First-principles data

According to PBE0-D3(BJ), the gas-phase reaction Pt(dmap)2 → Pt(dmap) + dmap (dmap: 1-dimethylamino-2-propoxo) has an interatomic distance from platinum to the oxygen atom of the leaving ligand in the reactant of 2.001 Å, an interatomic distance from platinum to the nitrogen atom of the leaving ligand in the reactant of 2.047 Å, a Σ(Wiberg-Mayer bond orders) to the leaving ligand of 0.91, a q_Bader(LG), reactant (LG = leaving group) of -0.39 e and an electronic dissociation energy with fragments kept at their geometries in the reactant of 563 kJ/mol.